compound & functional & remark & result \\
\hline
gas-phase reaction Ti(iBu)(NMe2)3 → TiH(NMe2)3 + Me2C=CH2 & PBE0-D3(BJ) & not checked against measurements & ΔH‡ (298 K), one step 137.4 kJ/mol; molar entropy of activation for one step at 298 K and 1 bar -7 J/(mol K) \\
the gas-phase protolysis ScCl3 + HCOOH → Sc(HCOO)Cl2 + HCl & PBE0-D3(BJ)//ωB97X-D3(BJ) & the same calculation in ωB97M-V missed its lab check on activation energies; the saddle lies below the separated products & H(TS) − H(separated reactants) at 298 K on the singlet (S = 0) surface -70.1 kJ/mol \\
gas-phase reaction SiPh(OMe)3 + HF → SiF(OMe)3 + C6H6 & r²SCAN-D4//PBE0-D3(BJ) & not checked against measurements; the barrier from the reactants' complex may be much higher & one-step activation enthalpy at 298 K relative to the separated reactants 92.1 kJ/mol \\
gas-phase abstraction Ru(C2H5)Cp(CO)2 + CH3 → Ru(C2H4)Cp(CO)2 + CH4 & PW6B95-D3(BJ)//ωB97X-D3(BJ) & the same calculation in ωB97M-V missed its lab check on activation energies & activation enthalpy at 298 K relative to the separated reactants on the doublet surface 30.3 kJ/mol \\
gas-phase reaction Al(CH3CH(CH2)CH3)2(MeCp) → AlH(CH3CH(CH2)CH3)(MeCp) + CH3C(CH2)CH3 & CCSD(T)//PBE0-D3(BJ) & the same calculation in ωB97M-V missed its lab check on main-group barriers & enthalpy of activation at 298 K for a single step 139.7 kJ/mol \\
the gas-phase abstraction Si(CH3)4 + OH → Si(CH2)(CH3)3 + H2O & PBE0-D3(BJ)//ωB97X-D3(BJ) & the same calculation in ωB97M-V missed its lab check on activation energies & activation enthalpy at 298 K relative to the separated reactants on the doublet surface -14.2 kJ/mol \\
gas-phase metathesis Si(CH$_{3}$)$_{3}$(N(CH$_{3}$)$_{2}$) + AlH$_{3}$ → SiH(CH$_{3}$)$_{2}$(N(CH$_{3}$)$_{2}$) + AlH$_{2}$(CH$_{3}$) & CCSD(T)//ωB97X-D3(BJ) & not checked against measurements & H(TS) − H(separated reactants) at 298 K on the singlet (S = 0) surface 68.6 kJ/mol \\
ligand redistribution SiH(CH$_{3}$)$_{3}$(g) + Al(CH$_{3}$)$_{3}$(g) → Si(CH$_{3}$)$_{4}$(g) + AlH(CH$_{3}$)$_{2}$(g) & CCSD(T)//ωB97X-D3(BJ) & not checked against measurements & H(TS) − H(separated reactants) at 298 K on the singlet (S = 0) surface 93.2 kJ/mol \\